Simulation summary

NiCoV2Si8 (#12) | PBE | theoretical E_gap: 0.0 eV
FeLaSi (100) surface (#129), 12.1 Å thin film | PBEsol (remark: doubtful) | E_surf: 1.6 J m⁻²
WHfN2 (11-20) surface (#187), 5.9 Å thin film | PBE | E_surf: 2.4 J m⁻²
Ga3Al3Sb3BiAs2 (#8) | PET-MAD-S 1.6 (machine-learned potential) | incompressibility: 54 GPa
Ti3N2 (0001) surface (#167), 9.5 Å thin film | PBEsol | D(E) averaged from about 0.2 eV below to about 0.2 eV above EF: 0.913 states/eV per atom
moganite (silica) (#15), (001) facet, 13.7 Å thin film | HSE06@PBE | theoretical E_gap: 3.9 eV [experiment: bulk SiO2 (quartz, P3121): band gap = 9.0 eV (approximate)]
AlGaNAs (#156) | PBE | D(E) averaged from about 0.4 eV below to about 0.4 eV above EF: 0.111 states/eV per atom
ordered Sb2S1.5Se1.5 (#10) | PBE+D3(BJ) | cell volume per atom: 26 Å^3/atom
molybdenum phosphide (#156) | LDA | D(E) averaged from about 0.4 eV below to about 0.4 eV above EF: 0.400 states/eV per atom
Co5Ir (#65) | MACE-MPA-0 (machine-learned potential) (remark: without LO-TO splitting) | top zone-centre optical mode: 222 cm⁻¹
PtK3O2 (100) surface (#136), 9.4 Å thin film | PBE | E_surf: 0.5 J m⁻²
aluminum arsenide, (10-10) surface slab, ~14 Å thick, outermost As replaced by P | PBE | ionization potential: 5.3 eV
Cd2SeTe (P3m1), (11-20) surface, 9.1 Å film | PET-OMat-S (machine-learned potential) | E_surf: 0.2 J m⁻²
RuZrSr2O6 (#87) | PBEsol | formation energy from the elements: -2.7 eV/atom
α-cristobalite GeO2 (P41212), (001) surface, 5.5 Å film | PBEsol | ionization potential: 8.2 eV
pyrite iridium oxide, Ga-for-Ir substitution, site fraction 1/8 | PBEsol | D(E) averaged from about 0.4 eV below to about 0.4 eV above EF: 0.571 states/eV per atom
ordered Al0.5Ga0.5N (10-10) surface (#166), 5.1 Å thin film | HSE03 | theoretical lowest direct bandgap: 0.251 eV
Al3CuCo (#156) | PBEsol | incompressibility: 131 GPa
delafossite silver aluminate (11-20) surface (#166), 8.6 Å thin film | LDA | ionization potential: 5.5 eV
BiAgSeS (#10) | PET-OMat-S (machine-learned potential) | formation energy referenced to the R-3m phases of AgBiSe2 and AgBiS2: 7.926 meV per atom
ordered Ge1.5Si1.5N4 (#6), Al-for-Ge substitution (site 3 of 3), site fraction 1/6 | PET-OMat-S (machine-learned potential) | ΔE_sub: -1.6 eV
Zn3Si2GeN6 (#12) | PBEsol | ρ: 6.372 g/cm^3 | average nearest-neighbor distance: 1.990 angstrom | cell parameter a: 4.968 angstrom | lattice constant b: 8.607 angstrom | c: 5.251 angstrom | conventional-cell β: 108.3 degrees
SnVS4 (#10) | LDA | D(E) averaged from about 0.2 eV below to about 0.2 eV above EF: 0.512 states/eV per atom | spin polarization near the Fermi level: 27.62 % | largest local magnetic moment (spin contribution): 0.482 μ_B
FeCo2O4 (Fd-3m) | PBE | formation energy from the elements: -1.1 eV/atom